Simulation summary

* Ga0.111Al0.889Sb (F-43m), random solid solution: HSE06 hybrid DFT bandgap Eg (VBM → CB at L) 1.80 eV, energy of the lowest conduction band near the k-point (0.39, 0.39, 0.39) above the valence-band top 1.90 eV